Simulation summary

DFT-PBEsol predicts that antipolar Pbca HfO₂ co-doped with 12.5% Y on the cation sublattice and 6.25% F on the anion sublattice (relaxed lattice parameters and positions (zero stress), one Hf₂₈Y₄O₆₀F₄ SQS, no configurational averaging) (remark: not checked against measurements) has a shortest edge of the pseudocubic cell of 5.045 Å, a middle edge of the pseudocubic cell of 5.102 Å and a longest edge of the pseudocubic cell of 5.245 Å.
rev-vdW-DF2 predicts that the reaction TaF* + H* → Ta* + HF* on N-terminated ε-TaN(10-11) (remark: this method missed its lab check; freeing the products takes more than this barrier; a reactant or product has no intact minimum) has an activation barrier from the separately adsorbed reactants of 3.54 eV.
RPBE gives the La vacancy on Si-terminated ThSi2-type LaSi2(001) (ideal cut, lowest-energy termination) (remark: the same calculation in r2SCAN missed its lab check on pure metals' adatoms; its lowest form is 2 × Si vacancy plus Si on La's site plus Si adatom; a lower path may exist; this ideal face wouldn't be stable in equilibrium) a migration barrier (along the faster of two perpendicular surface axes) of 3.13 eV, a saddle-point energy relative to the unreconstructed defect (along the faster of two perpendicular surface axes) of 0.57 eV, a migration barrier (along the slower of two perpendicular surface axes) of 3.24 eV, a migration barrier counted from the lowest metastable state on its path (along the slower of two perpendicular surface axes) of 3.19 eV and a saddle-point energy relative to the unreconstructed defect (along the slower of two perpendicular surface axes) of 0.68 eV.
DFT-HSE06 gives a twofold-coordinated N with a dangling bond (bonded to two Si) near Si₃N₄/GaN interfaces on polar GaN faces (4.8 Å into the amorphous Si3N4 from interface 2, the N face, (000-1), of GaN against Si3N4, total charge 0, reaction: N• + H2 → N-H + H) (remark: one path at one site in one model; not checked against measurements) an energy of the initial state relative to the neutral dangling bond alone and H2 in the gas of 0.48 eV, an energy of the transition state relative to the neutral dangling bond alone and H2 in the gas of 0.55 eV, an energy of the final state relative to the neutral dangling bond alone and H2 in the gas of -0.02 eV and a reaction energy from separated reactants to separated products of -0.22 eV.
RPBE//rev-vdW-DF2 gives Mo(N(CH3)2)4 adsorbed on Mo/N-terminated β-Mo2N(001) (remark: the same calculation in rev-vdW-DF2 missed its lab check) an adsorption energy (negative if bound) of -0.47 eV and a formation energy (against Mo(s), CH4(g), NH3(g) and H2(g)) of 10.47 eV.
r2SCAN+rVV10 predicts that a freestanding (100) film of orthorhombic TiO₂ (brookite, space group Pbca) with a thickness of 6 cation layers (indexed in a 9.2 × 5.4 × 5.1 Å basis, double-sided HF adsorption, 1 per side per 28 Å² cell) (remark: not checked against measurements) has a surface stress along the cell's 5.12 Å edge (positive if tensile) of -3.03 N/m, a surface stress perpendicular to the cell's 5.12 Å edge (positive if tensile) of -0.55 N/m and a magnitude of the shear surface stress along the cell's 5.12 Å edge of 0.00 N/m.
RPBE on r2SCAN+rVV10 geometries predicts that single nickel atom on free-standing graphene with a divacancy whose 4 rim carbons each carry one H (remark: not checked against measurements; leaving the opening costs more) has a barrier to pass through the sheet from its deepest site of 0.63 eV.
r2SCAN-D4/SMD//B3LYP-D4 predicts that the aqueous oxidation of the Ga-As bond of Ga(OH)2(H2O)-AsH2 (a cluster model of GaAs) by H2O2 with H3O⁺ (3 further explicit waters, etchant at 1 mol/L, its parts already together, multistep oxidation) (remark: this method missed its lab check; includes the metal's uptake of water; the metal may hold too few waters) has a Gibbs energy of the reactant complex relative to the separated reactants (25 °C) of -41.7 kJ/mol, a Gibbs energy of the first transition state relative to the separated reactants (As-O forms, O-O breaks and H transfer, 25 °C) of 20.9 kJ/mol, a Gibbs energy of the first intermediate relative to the separated reactants (with the bond whole and no new group other than water on the metal after the oxidant has split, 25 °C) of -287.2 kJ/mol, a Gibbs energy of the second intermediate relative to the separated reactants (with the bond whole and no new group other than water on the metal after the oxidant has split, 25 °C) of -318.7 kJ/mol, a Gibbs energy of the third transition state relative to the separated reactants (Ga-As breaks, 25 °C) of -289.8 kJ/mol and a Gibbs energy of the product complex relative to the separated reactants (25 °C) of -346.8 kJ/mol.
DFT-r2SCAN gives a Ga atom (bonded to 4 O; 3.66 Å from the defect) at an O vacancy (charge +2; the missing O was bonded to 3 In; nearest metals In at 2.2 Å, In at 2.9 Å, In at 3.0 Å, Zn at 3.1 Å and Ga at 3.6 Å) in amorphous oxide with a metal composition of In:Ga:Zn = 2:1:2 (remark: not checked against measurements; a learned potential made the glass; without the cell's charged background, about 0.2 eV higher per unit of positive charge; with the core hole its sign may differ) an initial-state Ga 1s binding-energy shift (relative to its element's mean in the defect-free film) of 0.03 eV and an initial-state Ga 1s binding-energy shift (relative to the same atom without the defect) of 0.14 eV.
DFT-r2SCAN predicts that N on O's site next to interstitial Cu in α-quartz SiO2 in P3221 (charge +2, C1 symmetry, atom: the defect's N, with 2 Si and 1 Cu as neighbours) has an on-site force constant (stiffest axis, with all other atoms held) of 42.1 eV/Å², an on-site force constant (middle axis, with all other atoms held) of 20.8 eV/Å² and an on-site force constant (softest axis, with all other atoms held) of 9.08 eV/Å².
harmonic transition-state theory on rev-vdW-DF2 predicts that the reaction MoO2Br2* + Si* → MoO2Br* + SiBr* on Si-terminated tetragonal MoSi2(112) (remark: this method missed its lab check on barriers; the surface itself rearranges) has a log10 of the backward rate constant in s⁻¹ (300 °C, per site at unit coverages) of -1.0.
PBE0-D3(BJ)//ωB97X-D3(BJ) predicts that GeH₂(CF₃) → GeH(CF₃) + H (gas phase) (remark: not checked against measurements) has a bond dissociation energy at 0 K of 2.32 eV.